Simulation summary

beta-trisilicon tetranitride, Cr(Si), charge -2, spin 2, about Cs symmetry, nucleus: N with 2 Si at 1.66 Å and 1 Cr at 1.96 Å, 1.96 Å from the atom with the most spin; r2SCAN on HSE06 geometries (remark: in a test radical the isotropic part was over 25% off the all-electron value); isotropic part of the nitrogen-14 hyperfine tensor -2.23 MHz; dipolar hyperfine coupling T of ¹⁴N (A∥ = A_iso + 2T) 0.44 MHz
Si2N2O (disilicon dinitride oxide) in #36, F(O)–Va(N), charge -1, spin 1/2, about C1 symmetry, nucleus: N with 3 Si at 1.69 to 1.82 Å, 1.82 Å from the atom with the most spin; PBEsol on HSE06 geometries; isotropic part of the nitrogen-14 hyperfine tensor 25.1 MHz; dipolar hyperfine coupling T of ¹⁴N (A∥ = A_iso + 2T) 1.92 MHz; ¹⁴N quadrupole coupling constant e²qQ/h -1.89 MHz; net spin within the atom's Voronoi cell 0.050 electrons
hexagonal boron nitride, Va(N)–H(i), at the measured lattice, charge -1, spin 1/2, about Cs symmetry, nucleus: N with 3 B at 1.45 to 1.58 Å, 1.58 Å from the atom with the most spin, mean of 2 alike; hybrid DFT (HSE06); isotropic part of the nitrogen-14 hyperfine tensor -2.93 MHz; dipolar hyperfine coupling T of ¹⁴N (A∥ = A_iso + 2T) 0.34 MHz; ¹⁴N quadrupole coupling constant e²qQ/h 0.80 MHz; EFG asymmetry (V_xx − V_yy)/V_zz 0.32; net spin within the atom's Voronoi cell 0.005 electrons; s-projected spin magnetization within the atom's PAW sphere -0.001 electrons
hexagonal gallium mononitride, P(N)–F(i), charge 0, spin 1/2, about Cs symmetry, nucleus: N with 4 Ga at 1.93 to 1.98 Å, 3.19 Å from the atom with the most spin; PBEsol on HSE06 geometries (remark: this charge is never the stable one); isotropic part of the nitrogen-14 hyperfine tensor 12.0 MHz; dipolar hyperfine coupling T of ¹⁴N (A∥ = A_iso + 2T) 4.62 MHz; net spin within the atom's Voronoi cell 0.092 electrons
wurtzite aluminium nitride in #186, As(N), charge +2, spin 1, about Cs symmetry, nucleus: N with 4 Al at 1.86 to 1.92 Å, 3.01 Å from the atom with the most spin, mean of 2 alike; hybrid DFT (HSE06); isotropic part of the nitrogen-14 hyperfine tensor 5.67 MHz; dipolar hyperfine coupling T of ¹⁴N (A∥ = A_iso + 2T) 2.91 MHz; ¹⁴N quadrupole coupling constant e²qQ/h -0.41 MHz; EFG asymmetry (V_xx − V_yy)/V_zz 0.77; net spin within the atom's Voronoi cell 0.107 electrons; s-projected spin magnetization within the atom's PAW sphere 0.005 electrons
α-quartz silicon(IV) oxide, N(O)–N(O), charge +1, spin 1/2, about C1 symmetry, nucleus: N with 1 N at 1.38 Å and 2 Si at 1.85 to 1.86 Å, part of the defect, 1.38 Å from the atom with the most spin; DD-PBE0 on HSE06 geometries; isotropic part of the nitrogen-14 hyperfine tensor 27.9 MHz; dipolar hyperfine coupling T of ¹⁴N (A∥ = A_iso + 2T) 25.3 MHz; ¹⁴N quadrupole coupling constant e²qQ/h 3.92 MHz; net spin within the atom's Voronoi cell 0.462 electrons
monoclinic HfO2 in P21/c, N on O's site next to Si on Hf's site, charge +2, spin 1/2, on the O site with 3 Hf at a mean 2.08 Å, about C1 symmetry, nucleus: N with 1 O at 1.36 Å, 1 Si at 1.82 Å and 1 Hf at 2.22 Å, part of the defect and with the most spin; r2SCAN on HSE06 geometries (remark: in a test radical the isotropic part was over 25% off the all-electron value); isotropic part of the nitrogen-14 hyperfine tensor 61.7 MHz; dipolar hyperfine coupling T of ¹⁴N (A∥ = A_iso + 2T) 41.5 MHz